Calculated properties

| formula | symmetry | system | method | remark | result |
|---|---|---|---|---|---|
| adsorbate-free W(110) | - | Hf atom (in C8H23HfN4; bonded to 4 N) of reacted Hf(NMe2)4 (split into C8H23HfN4 (on W) and H (on W)), coverage 0.88 × 10¹⁴ cm⁻² | RPBE ΔSCF on r2SCAN+rVV10 geometries | not checked against measurements; other products may be lower; less sure for a transition metal in a compound | core-level Hf 4f7/2 binding-energy shift (relative to Hf bonded to 4 N in gaseous Hf(NMe2)4, after adding the adsorbate-free surface's work function) -0.27 eV |
| Pca2_1 ZrO2 (001) slab in vacuum (12 cation layers) | - | Ps along c, 1×2 surface mesh, O²⁻ added to and removed from the positive and negative faces respectively, 1 each per 53 Å² cell | r2SCAN+rVV10 | not checked against measurements | mean bond length of O bound to 2 cations (at the polarization's positive face) 1.99 Å; mean Bader charge of O bound to 2 cations (at the polarization's positive face) -1.27 e; mean bond length of O bound to 4 cations (at the polarization's positive face) 2.25 Å; mean Bader charge of O bound to 4 cations (at the polarization's positive face) -1.38 e |
| m-HfO2(-111) chlorinated to 9.2 Cl per nm² | - | reaction Hf(hfac)* + Cl* + Hhfac(g) → Hf(hfac)2* + HCl(g) at a top Hf atom (originally bonded to 4 O and 3 Cl), surface unit cell of 1.31 nm² | RPBE//r2SCAN+rVV10 | not checked against measurements; includes the strain of a crowded layer; may include a rearrangement of the surface | reaction energy of the ligand's uptake 0.99 eV |
| fcc copper(111) electrodes sandwiching roughly 10 Å of melt-quenched W5Si3 | - | minimum-energy sample among 3 small ones, layers listed bottom up, close-packed directions aligned, leads in twin orientation | r2SCAN | a learned potential made the glass | mean Bader charge of the interlayer's W atoms 0.21 e; mean Bader charge of the interlayer's Si atoms -0.25 e |
| diamond cubic Si | Fd-3m | Ge on Si's site next to interstitial Cr, charge +1, spin 5/2, about C2v symmetry, nucleus: Ge with 4 Si at 2.39 to 2.47 Å and 1 Cr at 2.78 Å, part of the defect, 2.78 Å from the atom with the most spin | r2SCAN on HSE06 geometries | the isotropic part lacks core polarization | isotropic ⁷³Ge hyperfine coupling a 0.09 MHz; axial ⁷³Ge hyperfine coupling b (A∥ = a + 2b) -0.79 MHz |
| 4H-SiC | P63mc | Mn on Si's site, on the 2a site with 4 C neighbours at a mean 1.88 Å | DD-RSH-CAM | this method missed its lab check on levels | emission width at 300 K (electron capture at charge 0) 0.38 eV |
| Ar + In system (two neutral atoms in free space) | - | unrestricted formalism, lowest electronic state obtained | scalar-relativistic r2SCAN | - | net number of unpaired spins (3.25 Å apart) 1 |
| amorphous SiOCN with 11% H (modelled as Si40O40N18C10H14) | - | one He atom, at one cell's lowest site, centred 2.91 Å from the nearest atom of the undisturbed glass, closest contact He to H 2.92 Å | PBE0-D3(BJ) on r2SCAN+rVV10 geometries | not checked against measurements; the glass is a bond-switching model | solution energy (from the free gas, negative if bound) -0.05 eV |
| β-Si3N4 | - | gallium-for-silicon substitution, charge 0, spin 1/2, about Cs symmetry, nucleus: Si with 4 N at 1.72 to 1.74 Å, 4.22 Å from the atom with the most spin, mean of 2 alike | HSE06 | the isotropic part lacks core polarization | isotropic ²⁹Si hyperfine coupling a 1.37 MHz; axial ²⁹Si hyperfine coupling b (A∥ = a + 2b) -0.18 MHz |
| amorphous InGaZnO4 with a low mass density of 4.75 g cm⁻³ | - | Zn atom (with a share of the trapped electrons; neighbours O at 2.00, 2.00 and 2.40 Å; nearest metal In at 2.61 Å; 3.88 Å from the defect) at interstitial H (charge -1; as a hydroxyl; nearest metals Zn at 2.3 Å, Ga at 2.3 Å, In at 2.6 Å, In at 2.8 Å and In at 2.8 Å) | r2SCAN | a learned potential made the glass; it may ionize in a larger cell; metals trap two of the electrons, and in HSE06 such forms are almost never as stable as charge +1; includes a lasting rearrangement of the glass | gain of s electrons in the atom's sphere (relative to the same atom without the defect) 0.09 |
| amorphous SiO2 with 4.1 OH per 100 Å² of surface | - | H2O adsorbed on a full inhibitor layer of methanesulfonic acid (bound by MeSO3H + OH* → CH3SO3* + H2O; 3.4 per nm²), 1.45 nm² surface unit cell, gas-phase pressure of 10 Pa | transition-state theory on r2SCAN+rVV10 | this method missed its lab check on layers' densities and losses; one patch of a glass that a learned potential made; the slab has a lower form | log10 of the equilibrium fractional coverage by the intact molecule, ignoring reactions (250 °C) -5.8 |
| molybdenum substituted for nickel at the (110) twin boundary in MnP-structured NiSi | - | area per solute atom of 0.68 nm² | PBEsol | not checked against measurements; the fracture surfaces are metastable | Rice-Wang change in the work of separation per solute atom (negative if embrittling) (solute at its most stable site on either fracture surface) 0.03 eV |
| CH3OH(ads) → CH3O(ads) + H(ads) on Rh(111) at a CO precoverage of 6.0 nm⁻² | - | 1.01 nm² surface supercell | harmonic transition-state theory on optB88-vdW//rev-vdW-DF2 | the same calculation in rev-vdW-DF2 missed its lab check on clean surfaces' barriers; any barrier to entering the layer is left out | log10 of the reaction probability per collision from the gas (300 °C, if the layer doesn't block it) -2.7 |
| Si2Br6(s) | - | molecular crystal, space group C2/m, Z = 1 in the primitive cell | r2SCAN+rVV10//rev-vdW-DF2 | the same calculation in rev-vdW-DF2 missed its lab check on differences between like compounds | static sublimation energy (no vibrations) 82.7 kJ/mol; sublimation enthalpy at 298 K 77.7 kJ/mol |
| amorphous In-Zn oxide (In:Zn = 1:1) | - | In atom (neighbours O at 2.07, 2.12, 2.24, 2.29, 2.29 and 2.42 Å; nearest metal Zn at 3.14 Å; 4.12 Å from the defect) at an O vacancy (charge +1; the missing O was bonded to 1 In and 2 Zn; nearest metals Zn at 1.8 Å, In at 2.0 Å, Zn at 2.3 Å, Zn at 3.4 Å and Zn at 3.5 Å) | HSE06 on r2SCAN geometries | a learned potential made the glass; this form is never the stable one in HSE06 | net s spin on the atom (in its PAW sphere) 0.001 electrons; net p spin on the atom (in its PAW sphere) 0.001 electrons; net d spin on the atom (in its PAW sphere) 0.001 electrons |
| SiHCH3/TiSi2(021) adsorption system (C49 phase, Si outermost layer, axes ordered a < c < b) | - | - | rev-vdW-DF2 | this method missed its lab check | formation energy (against CH4(g), SiH4(g) and H2(g)) -0.47 eV |
| amorphous form of Ga2O3 | - | Ga atom (bonded to 4 O; 3.77 Å from the defect) at an O vacancy (charge 0; the missing O was bonded to 3 Ga; nearest metals Ga at 1.5 Å, Ga at 1.6 Å, Ga at 2.2 Å, Ga at 3.4 Å and Ga at 3.5 Å) | r2SCAN | such values missed their lab check; a learned potential made the glass | quadrupole coupling C_Q of ⁷¹Ga 15.7 MHz; field-gradient asymmetry η 0.26 |
| amorphous 5:1:3 indium-gallium-zinc oxide | - | In atom (with a share of the trapped electrons; neighbours O at 2.11, 2.16, 2.25 and 2.41 Å; nearest metal In at 2.87 Å; 3.38 Å from the defect) at interstitial H (charge -1; as a hydroxyl; nearest metals Zn at 2.6 Å, In at 2.8 Å, In at 2.9 Å, In at 3.1 Å and In at 3.1 Å) | HSE06 ΔSCF on r2SCAN geometries | not checked against measurements; a learned potential made the glass; metals trap two of the electrons, and in HSE06 such forms are almost never as stable as charge +1; includes a lasting rearrangement of the glass; without the cell's charged background, about 0.2 eV higher per unit of positive charge | core-level In 3d binding-energy shift (relative to its element's mean in the defect-free film) -0.27 eV |
| anatase TiO2 supercell of 8 formula units with 2 La and 1 Mo substituting for Ti | - | lowest-energy arrangement identified, zero stress, space group P1, ideal anatase setting with a ≤ b, monodomain, clamped (constant-strain) response at 0 K | r2SCAN+rVV10 with PBEsol's Born charges and ε∞ | this method missed its lab check; the anatase cell is probably only metastable; the anatase cell is partly reconstructed | mean static permittivity 28.7; static permittivity along a 40.8; static permittivity along b 28.4; static permittivity along c 16.8 |
| 3-layer stack of InSe in AbbA BccB AbbA stacking | - | planes listed from the bottom, A/B/C for anions, vertical displacement field given as D/ε0, positive values point upward, coordinates frozen, lower vacuum potential subtracted from upper, not counting the external field's own drop | LDA | not checked against measurements | electrostatic potential step at 2 V/nm 4383.2 mV |
| freestanding ZrO2 membrane with (-111) faces and 6 cation layers, derived from the monoclinic P21/c polymorph | - | bare slab, 2 Gd_Zr + 1 V_O per 44 Å² cell, Gd in the 2nd cation layer | r2SCAN+rVV10 | this method missed its lab check | segregation energy from the film's middle (negative if favorable) -0.311 eV per Gd |
| alpha-Al2O3 | R-3c, No. 167 | bromine-for-oxygen substitution, 1E20 defects/cc, defect charge +1, free-carrier scattering off | PBEsol (partly with r2SCAN force constants) + T-matrix and Boltzmann transport | the same calculation in r2SCAN missed its lab check on dopants that give free carriers; the defect's scattering is probably a little low | mean phonon-defect scattering rate (2 THz) 1.2 ns⁻¹; mean phonon-defect scattering rate (3 THz) 13 ns⁻¹; mean phonon-defect scattering rate (4 THz) 160 ns⁻¹; mean phonon-defect scattering rate (6 THz) 200 ns⁻¹; mean phonon-defect scattering rate (8 THz) 150 ns⁻¹; mean phonon-defect scattering rate (12 THz) 170 ns⁻¹ |
| amorphous 1:3:2 indium-gallium-zinc oxide | - | Ga atom (bonded to 4 O; 3.62 Å from the defect) at interstitial H (charge -1; as a hydroxyl; nearest metals Zn at 2.4 Å, In at 2.7 Å, Ga at 2.7 Å, Zn at 2.7 Å and In at 2.8 Å) | r2SCAN | not checked against measurements; a learned potential made the glass; metals trap two of the electrons, and in HSE06 such forms are almost never as stable as charge +1; includes a lasting rearrangement of the glass; without the cell's charged background, about 0.2 eV higher per unit of positive charge; with the core hole its sign may differ | initial-state Ga 1s binding-energy shift (relative to its element's mean in the defect-free film) -0.04 eV; initial-state Ga 1s binding-energy shift (relative to the same atom without the defect) -0.16 eV |
| Ir(111) slab with a p(2×2) array of O adatoms in threefold fcc positions (¼ monolayer) | - | C atom (bonded to 2 H, C and Al; one of 3 alike) of intact adsorbed AlEt3, coverage 0.98 × 10¹⁴ cm⁻² | r2SCAN ΔSCF on r2SCAN+rVV10 geometries | not checked against measurements; at best metastable, as a reacted form is lower | core-level C 1s binding-energy shift (relative to C bonded to 2 H, C and Al in gaseous AlEt3, after adding the adsorbate-free surface's work function) -1.11 eV; initial-state part of the C 1s shift (relative to C bonded to 2 H, C and Al in gaseous AlEt3, after adding the adsorbate-free surface's work function) 0.86 eV; final-state (screening) part of the C 1s shift (relative to C bonded to 2 H, C and Al in gaseous AlEt3, after adding the adsorbate-free surface's work function) -1.97 eV |